When HfCo2Pd in P4/mmm is calculated with r²SCAN, the wavelength at the reflectance minimum is 400 nm and the reflectivity at the dip is 56 %. We ran r²SCAN on BaAgAu2 in R-3m and found that its wavelength at the reflectance minimum is 460 nm and its reflectivity at the dip is 39 %. When actinium (Ac) in Fm-3m is calculated with r²SCAN, the wavelength at the reflectance minimum is 570 nm and the reflectivity at the dip is 56 %. We ran r²SCAN on NiPdP in P4/nmm and found that its wavelength at the reflectance minimum is 650 nm and its reflectivity at the dip is 39 %. When Y6Ir2Te3Se in C2/m is calculated with r²SCAN+rVV10, the wavelength at the reflectance minimum is 650 nm and the reflectivity at the dip is 28 %. We ran r²SCAN on Y3NiIr2Al3 in P-62m and found that its wavelength at the reflectance minimum is 500 nm and its reflectivity at the dip is 53 %. We ran r²SCAN on MoPd2Au in P4/mmm and found that its wavelength at the reflectance minimum is 580 nm and its reflectivity at the dip is 55 %. When LaSc2O2N in P-3m1 is calculated with r²SCAN, the wavelength at the reflectance minimum is 410 nm and the reflectivity at the dip is 5 %. When Ba2Rh2Zn in Immm is calculated with r²SCAN, the wavelength at the reflectance minimum is 520 nm and the reflectivity at the dip is 44 %. We ran r²SCAN on Ba2SrLaO4 in P2/m and found that its wavelength at the reflectance minimum is 550 nm and its reflectivity at the dip is 2 %. When Sc4Ru2Sn5 in P2/m is calculated with r²SCAN, the wavelength at the reflectance minimum is 460 nm and the reflectivity at the dip is 54 %. We ran r²SCAN on Y3NbN4 in Cmmm and found that its wavelength at the reflectance minimum is 540 nm and its reflectivity at the dip is 15 %. We ran r²SCAN on YRu4Sb12 in Im-3 and found that its wavelength at the reflectance minimum is 630 nm and its reflectivity at the dip is 47 %. We ran r²SCAN on Ti2Pt2Au in P4/mbm and found that its wavelength at the reflectance minimum is 420 nm and its reflectivity at the dip is 43 %. When V8N in P42/mnm is calculated with r²SCAN, the wavelength at the reflectance minimum is 540 nm and the reflectivity at the dip is 53 %. When Y5SiTe5 in C2/m is calculated with r²SCAN+rVV10, the wavelength at the reflectance minimum is 600 nm and the reflectivity at the dip is 27 %. We ran r²SCAN on Ti2ZnN MAX phase and found that its wavelength at the reflectance minimum is 550 nm and its reflectivity at the dip is 46 %. We ran r²SCAN on Nb2CrRh in P4/mmm and found that its wavelength at the reflectance minimum is 430 nm and its reflectivity at the dip is 54 %. We ran r²SCAN on BaNiRhZn in R3m and found that its wavelength at the reflectance minimum is 560 nm and its reflectivity at the dip is 47 %. When NaAg2Cl4 in Imma is calculated with r²SCAN+rVV10, the wavelength at the reflectance minimum is 490 nm and the reflectivity at the dip is 4 %. We ran r²SCAN on HfRhPtAu in I-4m2 and found that its wavelength at the reflectance minimum is 560 nm and its reflectivity at the dip is 46 %. When La4RhAl12 in Im-3m is calculated with r²SCAN, the wavelength at the reflectance minimum is 480 nm and the reflectivity at the dip is 57 %. When Zr2Ag2Zn15 in R-3m is calculated with r²SCAN, the wavelength at the reflectance minimum is 580 nm and the reflectivity at the dip is 49 %. We ran r²SCAN on CaYNi2P2 in P-3m1 and found that its wavelength at the reflectance minimum is 390 nm and its reflectivity at the dip is 23 %.